Computed values

SrCd₂P₂ (#164), neutral missing cadmium atom by DFT (r2SCAN) → change in net spin moment caused by a single vacancy 0.00 μB
AgInSnSe₄ (#82), neutral missing selenium atom by r²SCAN+rVV10 → change in net spin moment caused by a single vacancy 0.00 μB
pseudobrookite-type trititanium pentoxide, neutral missing oxygen atom by DFT (r2SCAN) → change in net spin moment caused by a single vacancy 0.00 μB
CdZnSe2 (P-4m2), neutral Cd vacancy by r²SCAN+rVV10 → change in net spin moment caused by a single vacancy 0.00 μB
lithium arsenate (#31), neutral missing oxygen atom by DFT (r2SCAN) → change in net spin moment caused by a single vacancy 0.00 μB
SrCaYBiO₆ (#2), neutral missing bismuth atom by DFT (r2SCAN) → change in net spin moment caused by a single vacancy 1 μB
Mg₃CdTe₄ (#215), neutral missing cadmium atom by r²SCAN+rVV10 → change in net spin moment caused by a single vacancy 2 μB
La2MgTiO6 (P21/c), neutral La vacancy by DFT (r2SCAN) → change in net spin moment caused by a single vacancy 1 μB
Na2Fe(SO4)F3 (P21/m), neutral Fe vacancy by r²SCAN+U → change in net spin moment caused by a single vacancy 4 μB
CaBe₂N₂ (#140), neutral missing beryllium atom by DFT (r2SCAN) → change in net spin moment caused by a single vacancy 2 μB
Bi₃AsS₃ (#11), neutral missing sulfur atom by DFT (r2SCAN) → change in net spin moment caused by a single vacancy 0.00 μB
CuAlTeS (#9), neutral missing copper atom by DFT (r2SCAN) → change in net spin moment caused by a single vacancy 0.00 μB
ThPdAl (#189), neutral missing thorium atom by DFT (r2SCAN) → change in net spin moment caused by a single vacancy 0.00 μB
rock-salt GaN (Fm-3m), neutral N vacancy by DFT (r2SCAN) → change in net spin moment caused by a single vacancy 0.00 μB
Ca₂Au₉Zn₃ (#21), neutral missing zinc atom by DFT (r2SCAN) → change in net spin moment caused by a single vacancy 0.00 μB
Sr₄GeN₄ (#15), neutral missing nitrogen atom by DFT (r2SCAN) (remark: unsure) → change in net spin moment caused by a single vacancy 0.00 μB
BiAl₂Se₄ (#126), neutral missing selenium atom by DFT (r2SCAN) → change in net spin moment caused by a single vacancy 0.00 μB
Li3NbS4 (P-43m), neutral S vacancy by DFT (r2SCAN) → change in net spin moment caused by a single vacancy 0.00 μB
Zr4Pt2N (Fd-3m), neutral N vacancy by DFT (r2SCAN) → change in net spin moment caused by a single vacancy 0.00 μB
Mg3RhSn (Cmcm), neutral Mg vacancy by DFT (r2SCAN) → change in net spin moment caused by a single vacancy 0.00 μB
AgZn2GaSe4 (I-42m), neutral Ga vacancy by DFT (r2SCAN) → change in net spin moment caused by a single vacancy 1 μB
Li₂SnN₂ (#164), neutral missing nitrogen atom by DFT (r2SCAN) → change in net spin moment caused by a single vacancy 1 μB
Zn₂TiON₂ (#36), neutral missing nitrogen atom by DFT (r2SCAN) → change in net spin moment caused by a single vacancy 1 μB
Sr₂CrMoO₆ (#87), neutral missing oxygen atom by DFT (r2SCAN) → change in net spin moment caused by a single vacancy 0.00 μB